Simulation summary

reaction Cu(P(CH3)3)Cp(g) + 1/2 CH3CH2OH(g) → Cu(s) + CpH(g) + P(CH3)3(g) + 1/2 CH3CHO(g); r2SCAN+rVV10//rev-vdW-DF2 (remark: this method missed its lab check, putting depositions too far uphill); electronic reaction energy 0.20 eV; reaction free energy with each gas at 1 bar (200 °C) -0.56 eV; reaction free energy with each gas at 1 bar (300 °C) -0.69 eV; reaction free energy with each gas at 1 bar (400 °C) -0.82 eV
amorphous gallium-zinc oxide (1:2 Ga:Zn), O atom (bonded to 3 Zn; 2.78 Å from the defect) at interstitial H (charge +1; as a hydroxyl; nearest metals Zn at 2.4 Å, Zn at 2.4 Å, Zn at 2.4 Å, Ga at 2.6 Å and Zn at 2.8 Å); r2SCAN meta-GGA (remark: not checked against measurements; a learned potential made the glass; includes a lasting rearrangement of the glass; without the cell's charged background, about 0.2 eV higher per unit of positive charge; with the core hole its sign may differ); initial-state O 1s binding-energy shift (relative to its element's mean in the defect-free film) -0.87 eV; initial-state O 1s binding-energy shift (relative to the same atom without the defect) 0.08 eV
IGZO (space group P2/m), Rh substituting for Ga (Rh_Ga), Ga and Zn ordered in rows, charge -1, spin 1/2, about Cs symmetry, nucleus: Ga with 5 O at 1.92 to 1.98 Å, 3.1 Å from the atom with the most spin; HSE06 hybrid DFT (remark: the isotropic part lacks core polarization); principal ⁶⁹Ga hyperfine value (smallest in size) -12.1 MHz; principal ⁶⁹Ga hyperfine value (middle in size) -13.3 MHz; principal ⁶⁹Ga hyperfine value (largest in size) -13.5 MHz
Si(001) 2x1 (rest of the surface covered with Cl), reaction F* + H* → HF(g) (recombinative desorption) at the two atoms of one dimer (Si-F and Si-H), lateral cell size 2.36 nm²; HSE06-D3(BJ)//r2SCAN+rVV10 (remark: r2SCAN+rVV10 missed its lab check on barriers; the saddle may be that of another motion); activation barrier 2.73 eV; reverse barrier (from the adsorbed products) 0.12 eV; overall barrier (largest rise from any state to a later one, desorption included) 3.03 eV
aqueous-phase Si–N bond cleavage by H2O in the silicon nitride model cluster Si(NH2)2(OH)-NH2, 3 further explicit waters, in pure water, a second alternative to the lowest path found, associative path; ωB97M-V/SMD//B3LYP-D4 (remark: this method missed its lab check; ωB97M-V's Si-N barriers are far below those from measured etch rates); Gibbs energy barrier at 25 °C (largest rise from the reactants or any minimum reached first) 62.9 kJ/mol
α-quartz SiO2(0001) with 9.7 geminal silanols per nm², surface O atom (bonded to Si; accepting an H bond from N, accepting an H bond from O; level with the adsorbate-free surface's top heavy atom) beside reacted HNEt2 (turned into C4H12N (with H from the slab, with no bond to the surface)), coverage 0.70 per nm²; PBEsol ΔSCF on r2SCAN+rVV10 geometries (remark: its lab check passed, but had no case like this; other products may be lower); core-level O 1s binding energy (from the vacuum level of the adsorbate-free surface, calibrated to one measured line) 536.20 eV; core-level O 1s binding-energy shift (relative to the substrate's own line) -1.78 eV
wurtzite AlN (space group P63mc), Si on Al's site next to a vacancy of Al, charge 0, spin 1, about C1 symmetry, nucleus: Si with 4 N at 1.69 to 1.80 Å, part of the defect, 5.01 Å from the atom with the most spin; PBEsol on HSE06 geometries (remark: the isotropic part lacks core polarization); isotropic ²⁹Si hyperfine coupling a 0.61 MHz; axial ²⁹Si hyperfine coupling b (A∥ = a + 2b) -0.21 MHz
O vacancy with 2 N replacing 2 neighboring O near the a-SiO2/a-InGaZnO4 interface (model 2), in the amorphous InGaZnO4, 0.5 Å away from interface 2; HISS (remark: one site in one model; a metastable level in HSE06; the glass itself may hold the carrier; involves a charge at which two N have bonded as N2 or its anion; a nearby site is lower; a lower state of another sort isn't counted; the defect moves or rebonds away from this site; includes a wider rearrangement of the stack; an unsure charge correction; the same calculation in HSE06 missed its lab check); transition level above valence band of amorphous InGaZnO4 (+3/+2) 2.67 eV
reaction Ta(NH3)Cp(CO)2* → TaCp(CO)2* + NH3* on N-terminated ε-TaN(10-11); harmonic transition-state theory on RPBE//rev-vdW-DF2 (remark: a pose with a barely broken bond is lower; further bonds break past the saddle); log10 of the backward rate constant in s⁻¹ (300 °C, per site at unit coverages) 0.2
monoclinic hafnium oxide, Y–W complex (Y_Hf–W_Hf), charge 0, spin 1/2, about C1 symmetry, nucleus: W with 7 O at 1.92 to 2.22 Å, part of the defect and with the most spin; HSE06 hybrid DFT (remark: transition-metal guests' couplings missed their lab check; much of the isotropic part may be the PAW potential's error; the PAW potential made test molecules' isotropic parts too large; the orbital term is left out, and may be large; the isotropic part lacks core polarization; in a test radical the isotropic part was over 25% off the all-electron value); principal ¹⁸³W hyperfine value (smallest in size) -101 MHz; principal ¹⁸³W hyperfine value (middle in size) -203 MHz; principal ¹⁸³W hyperfine value (largest in size) -222 MHz
indium phosphide, Ni at an interstitial site (Ni_i), net charge: +1, unpaired electrons: 1; r2SCAN meta-GGA; on-site force constant of Ni (softest direction) 2.2 eV/Å²; on-site force constant of Ni (intermediate direction) 3.9 eV/Å²; on-site force constant of Ni (stiffest direction) 6.2 eV/Å²
amorphous indium-gallium oxide (1:5 In:Ga), Ga atom (bonded to 4 O; 2.39 Å from the defect) at interstitial H (charge +1; as a hydroxyl; nearest metals Ga at 2.4 Å, Ga at 2.6 Å, Ga at 2.9 Å, Ga at 2.9 Å and In at 3.1 Å); r2SCAN meta-GGA (remark: such values missed their lab check; a learned potential made the glass; includes a lasting rearrangement of the glass); quadrupole coupling C_Q of ⁷¹Ga -15.7 MHz; field-gradient asymmetry η 0.72
clean (110) surface of molybdenum, band of the C-H stretch of CH3 bonded to Al and Mo (the higher in wavenumber of 2 such; one mode per cell) at the reacting site after the step AlHMe2 → AlMe2* + H*, A_cell = 1.1 nm²; rev-vdW-DF2 (remark: such values missed their lab check in r2SCAN+rVV10; the product may have lower forms); harmonic wavenumber 2933 cm-1
aqueous cleavage of the Ge-O bond of Ge(GeH3)3-OH (a cluster model of germanium) by OH⁻, associative pathway, 3 additional explicit waters, etchant concentration 1 mol/L; PBE0-D3(BJ)/SMD//B3LYP-D4 (remark: this method missed its lab check); Gibbs energy of the reactant complex relative to the separated reactants (25 °C) 9.0 kJ/mol; Gibbs energy of the intermediate relative to the separated reactants (adduct, 25 °C) 39.5 kJ/mol; Gibbs energy of the second transition state relative to the separated reactants (Ge-O breaks and H transfer, 25 °C) 37.5 kJ/mol; Gibbs energy of the product complex relative to the separated reactants (25 °C) 7.4 kJ/mol
ZrSSe/SnS2 heterobilayer (ZrSSe on top, S-Zr-Se from the bottom) with the top layer slid 5/6 of the long cell diagonal from AbC CaB stacking, in-plane positions lettered from the bottom up, anions as capitals, layers strained to match, AbC AbC corresponds to 1/3; r2SCAN+rVV10 (remark: not checked against measurements); energy relative to AbC AbC stacking 51.16 meV per unit cell; interlayer spacing between the facing atomic planes 3.410 Å; electrostatic potential step (vacuum above minus below) -97.9 mV
gaseous PtO, name: platinum monoxide; binary-encounter-Bethe (BEB) theory on G0W0 levels//ωB97X-D3(BJ) (remark: not checked against measurements); total electron-impact ionization cross section at 70 eV 8.31 Å²; total electron-impact ionization cross section at 100 eV 8.21 Å²; total electron-impact ionization cross section at 200 eV 6.77 Å²; total electron-impact ionization cross section at 500 eV 4.14 Å²; total electron-impact ionization cross section at 1000 eV 2.55 Å²